First-principles data

* YLi5O4 (P2/m): AFQMC on cohesion (with the RPA's size correction) AFQMC cohesive energy 4.831 eV per atom, fraction of the cohesive energy due to electron correlation 33 %
* ZnBaPF (P4/nmm): AFQMC on cohesion (with the RPA's size correction) AFQMC cohesive energy 3.94 eV per atom, fraction of the cohesive energy due to electron correlation 35 %
* BeK4As2 (R-3m): AFQMC on cohesion (with the RPA's size correction) AFQMC cohesive energy 2.35 eV per atom, fraction of the cohesive energy due to electron correlation 43.3 %
* LiSiBO4 (I-4): AFQMC on cohesion (with the RPA's size correction) AFQMC cohesive energy 6.18 eV per atom, fraction of the cohesive energy due to electron correlation 29 %
* Sr4As2O (I4/mmm): AFQMC on cohesion (with the RPA's size correction) AFQMC cohesive energy 3.982 eV per atom, fraction of the cohesive energy due to electron correlation 38 %
* BeCu2GeS4 (I-4): AFQMC on cohesion (with the RPA's size correction) AFQMC cohesive energy 4.038 eV per atom, fraction of the cohesive energy due to electron correlation 44 %
* Nb2HgO6 (C2/m): AFQMC on cohesion (with the RPA's size correction) AFQMC cohesive energy 5.769 eV per atom, fraction of the cohesive energy due to electron correlation 45 %
* Ba3In2O5F2 (I4/mmm): AFQMC on cohesion (with the RPA's size correction) AFQMC cohesive energy 4.96 eV per atom, fraction of the cohesive energy due to electron correlation 37 %